Task: estimate the PBEsol result for Ga2PtPdLa2N2 in No. 11 (2 + 2 superlattice).
Answer: volume per atom 17.2 Å³ per atom

Task: estimate the WC result for Sn2MoWO8 in Imm2 (1 + 1 superlattice).
Answer: density of electronic states g(E) within roughly 0.4 eV on either side of the Fermi level 0.255 states/eV per atom, spin polarisation near the Fermi level 28.48 % and max. atomic spin moment m_s 2.047 μB